First-principles data

At the CHGNet 0.3.0 (machine-learned potential) level, Y$_3$VO$_6$ (space group R3) shows an elastic constant C44 of 37.01 GPa, a Poisson's ratio (Hill average) of 0.379, a longitudinal speed of sound in a polycrystal of 5.907 km/s, a transverse speed of sound in a polycrystal of 2.604 km/s and an elastic Debye temperature of 365.3 K. At the HSEsol level, BaPd$_2$Si$_2$ (space group P4/nmm) shows a computed band gap of 0.0 eV. According to SevenNet-0 (machine-learned potential), HfWO$_4$ (space group I$\bar{4}$m2) (remark: doubtful: it relaxed to a cell whose proportions differ from the given one's by over 8%) has a shear modulus (Hill average) of 26.13 GPa, a Young's modulus (Hill average) of 73.30 GPa, an elastic constant C11 of 220.3 GPa, an elastic constant C12 of 87.54 GPa, an elastic constant C13 of 102.9 GPa and an elastic constant C33 of 133.6 GPa. According to PET-MAD-S 1.6 (machine-learned potential), CuAg$_3$Hg$_2$Si$_2$S$_8$ (space group P1) (at a pressure of 0.5 GPa) has a volume of 21 Å³/atom. At the HSE06 level, dibarium ferrite (Ba$_2$Fe$_2$O$_5$) (space group P4/mmm) (ferromagnetic alignment) shows a net magnetic moment of 1.1 μB/atom. According to vdW-DF2, GdHgGa (space group P6$_3$/mmc) has a density of states within about 0.2 eV of the Fermi level of 0.790 states/eV per atom, a spin polarisation near the Fermi level of -36.70 % and a largest spin moment on one atom of 6.840 μB. At the r2SCAN level, Gd$_3$TiO (space group P$\bar{4}$m2) (in the unit cell of Gd$_3$ZrO) (remark: doubtful) shows a shear modulus (Hill average) of 34.65 GPa, a Young's modulus (Hill average) of 87.58 GPa, an elastic constant C11 of 85.35 GPa, an elastic constant C12 of 47.78 GPa, an elastic constant C13 of 47.85 GPa and an elastic constant C33 of 99.86 GPa. According to PBEsol, BiCo$_2$F$_9$ (space group P321) has a net magnetic moment of 0.6 μB/atom. At the WC level, Al2Ni (space group I4/mcm) (remark: doubtful: it includes the strain energy of another functional's geometry) shows a formation energy of -0.5 eV/atom. At the DD-RSH-CAM level, C2N2S2Se (space group Pnma) (at 0.5 GPa) shows a computed band gap of 4.2 eV. At the PBEsol level, ordered Sn$_{0.75}$Ge$_{0.25}$Te (space group Pmmm) shows an energy relative to the P2/c order of 2.904 meV/atom. At the SCAN level, Tl$_4$CdHgSi$_2$Se$_8$ (space group P$\bar{4}$2m) shows a formation energy of -0.5 eV/atom.